DFT results

Formula, Space group, System, Theory, Remark, Result
cubic Co4CuSe8, F-43m, -, vdW-DF3-opt2, -, density of states within about 0.4 eV of the Fermi level 0.570 states/eV per atom
NbAu2, P6/mmm, "Pd substituting for Au, 1 in 18", r2SCAN+rVV10, -, density of states within about 0.4 eV of the Fermi level 0.309 states/eV per atom
V4Ga2BC, Pm, -, LDA, -, density of states within about 0.4 eV of the Fermi level 0.521 states/eV per atom
rhombohedral PdRuSi4, R-3m, "Al replacing Si (AlSi) (4-fold site), with 6.25% aluminum", PBEsol, -, density of states within about 0.4 eV of the Fermi level 0.405 states/eV per atom
Sc4BiSe3, Pmmm, "neutral H interstitial, 32-atom cell", HSE06, -, density of states within about 0.4 eV of the Fermi level 0.454 states/eV per atom
monoclinic Ge3Mo5Si3Ti5, Cm, "neutral Si vacancy defect (VSi) (next to 1 Ge, 5 Mo and 3 Ti), supercell size: 32 atoms", PBEsol, -, density of states within about 0.4 eV of the Fermi level 0.588 states/eV per atom
monoclinic Bi2GeTeY4, P2/m, "Sb replacing Te (SbTe), sublattice concentration 1/4", PBEsol, -, density of states within about 0.4 eV of the Fermi level 0.252 states/eV per atom
trigonal Ag3Au2Mg4, P-3m1, "neutral Ag vacancy defect (VAg) (14-fold site), supercell size: 36 atoms", PBEsol, -, density of states within about 0.4 eV of the Fermi level 0.280 states/eV per atom
cubic LiO6RuSr2, Fm-3m, "neutral Li vacancy defect (VLi), supercell size: 40 atoms", PBEsol, -, density of states within about 0.4 eV of the Fermi level 0.431 states/eV per atom
HfMoSi4, P4/mmm, "neutral Si vacancy (14-fold site), 24-atom cell", r²SCAN, -, density of states within about 0.4 eV of the Fermi level 0.387 states/eV per atom
hexagonal Ge3LaTi, P6_3/mmc, "neutral B interstitial defect (B_i), supercell size: 30 atoms", optB88-vdW, -, density of states within about 0.4 eV of the Fermi level 0.427 states/eV per atom
Ba3Ru2BiO9, P-3m1, "N substituting for O (next to 1 Ru), 1 in 18", WC, -, density of states within about 0.4 eV of the Fermi level 0.565 states/eV per atom
tetragonal Cu2MgSnTe4, P-42m, -, r²SCAN, "doubtful: the average over energy may be far from the value at the Fermi level itself, and can even change the other way", density of states within about 0.4 eV of the Fermi level 0.206 states/eV per atom
rock-salt indium phosphide, -, -, r2SCAN+rVV10, -, density of states within about 0.4 eV of the Fermi level 0.454 states/eV per atom
orthorhombic Co5LaP3, Cmcm, "Cl replacing P (ClP) (6-fold site), sublattice concentration 1/12", PBEsol, -, density of states within about 0.4 eV of the Fermi level 0.730 states/eV per atom
hexagonal Bi2PtSr6, P-62m, -, PBEsol, -, density of states within about 0.4 eV of the Fermi level 0.630 states/eV per atom
triclinic ordered NbMoS2.5Se1.5, P1, "Te replacing Se (TeSe) (site 1 of 3), sublattice concentration 1/6", LDA, -, density of states within about 0.4 eV of the Fermi level 0.597 states/eV per atom
tetragonal Ag2AuIn, P4/mmm, -, LDA, -, density of states within about 0.4 eV of the Fermi level 0.320 states/eV per atom
hexagonal RuY8, P-62m, -, rMS-RPBEl, -, density of states within about 0.4 eV of the Fermi level 1.269 states/eV per atom
cubic CuPt7, Fm-3m, "Bi replacing Cu (BiCu), sublattice concentration 1/4", PBEsol, -, density of states within about 0.4 eV of the Fermi level 1.102 states/eV per atom
CaHfCu4Al2, P-6m2, -, AM05, -, density of states within about 0.4 eV of the Fermi level 0.449 states/eV per atom
tetragonal Ir3Si2Ta, P4/mmm, -, PBEsol, -, density of states within about 0.4 eV of the Fermi level 0.477 states/eV per atom; shear modulus (Hill average) 123.3 GPa; Young's modulus (Hill average) 324.0 GPa; elastic constant C11 535.0 GPa; elastic constant C12 104.5 GPa; elastic constant C13 222.5 GPa
cubic Au (gold), Im-3m, "substitutional Sn dopant (SnAu), sublattice concentration 1/54", optB88-vdW, -, density of states within about 0.4 eV of the Fermi level 0.314 states/eV per atom
PbTe3, P4/nmm, "Cl substituting for Te (next to 6 Te), 1 in 24", mBEEF, -, density of states within about 0.4 eV of the Fermi level 0.431 states/eV per atom